Simulation summary

| formula | symmetry | system | method | result |
|---|---|---|---|---|
| rhombohedral BiAu3Mg4 | R-3m, No. 166 | - | HSE06 | near-Fermi-level density of states (DOS, window half-width ≈ 0.4 eV) 0.258 states/eV per atom |
| triclinic PtFe2Ni3 | P1, No. 1 | - | BEEF-vdW | near-Fermi-level density of states (DOS, window half-width ≈ 0.4 eV) 0.969 states/eV per atom; spin polarization near E_F -59.47 %; max. atomic spin moment m_s 2.794 Bohr magnetons |
| LaY4In5 | P4/mmm | Hf substituting for Y (site 1 of 2), 1 in 16 | r2SCAN | near-Fermi-level density of states (DOS, window half-width ≈ 0.4 eV) 0.583 states/eV per atom |
| triclinic La6As3TeSe2 | P-1, No. 2 | Cl dopant on a Se site, substitution level 1/6 | v2-sregTM | near-Fermi-level density of states (DOS, window half-width ≈ 0.4 eV) 0.442 states/eV per atom |
| Ti2GaC | R3m | Al substituting for Ga, 14.3% Al | mTASK | near-Fermi-level density of states (DOS, window half-width ≈ 0.4 eV) 0.328 states/eV per atom |
| tetragonal ZnCu2Au | P4/mmm, No. 123 | - | r2SCAN+SOC | near-Fermi-level density of states (DOS, window half-width ≈ 0.4 eV) 0.297 states/eV per atom |
| tetragonal Bi4Pd3CaBa2 | P-4m2, No. 115 | neutral antisite Pd on the Bi sublattice (site 2 of 3), 30-atom simulation cell | HSE06 | near-Fermi-level density of states (DOS, window half-width ≈ 0.4 eV) 0.399 states/eV per atom |
| hexagonal Zn15Cu | P-6m2, No. 187 | neutral O at an interstitial site, 48-atom simulation cell | PBEsol | near-Fermi-level density of states (DOS, window half-width ≈ 0.4 eV) 0.198 states/eV per atom |
| trigonal Bi2Pd4Sr3Sb2 | P-3m1, No. 164 | - | PBEsol | near-Fermi-level density of states (DOS, window half-width ≈ 0.4 eV) 0.360 states/eV per atom |
| Bi4P4TeS3 | Pm | - | HSE06 | near-Fermi-level density of states (DOS, window half-width ≈ 0.4 eV) 0.052 states/eV per atom |
| Ca2Zn3Ga4Si | C222 | Al substituting for Ga (site 3 of 3), 1 in 12 | HSE06 | near-Fermi-level density of states (DOS, window half-width ≈ 0.4 eV) 0.207 states/eV per atom |
| tetragonal Ga3Al3AuLa | P4mm, No. 99 | - | LDA | near-Fermi-level density of states (DOS, window half-width ≈ 0.4 eV) 0.271 states/eV per atom |
| cubic Ga3AlCu4Ir4Zr4 | P-43m, No. 215 | - | PBEsol | near-Fermi-level density of states (DOS, window half-width ≈ 0.4 eV) 0.611 states/eV per atom; ΔH_mix relative to ZrIrCuAl (F-43m) and ZrIrCuGa (F-43m) -0.889 meV atom⁻¹ |
| tetragonal Al2Ag6La | P4/mmm, No. 123 | - | r2SCAN+SOC | near-Fermi-level density of states (DOS, window half-width ≈ 0.4 eV) 0.405 states/eV per atom |
| HfIr3Ge4 | Pm | - | r2SCAN | near-Fermi-level density of states (DOS, window half-width ≈ 0.4 eV) 0.409 states/eV per atom |
| ZrTi3Ge3Si5 | P2 | As substituting for Ge (next to 2 Ge, 3 Si, 3 Ti and 2 Zr), 1 in 9 | PBEsol | near-Fermi-level density of states (DOS, window half-width ≈ 0.4 eV) 0.350 states/eV per atom |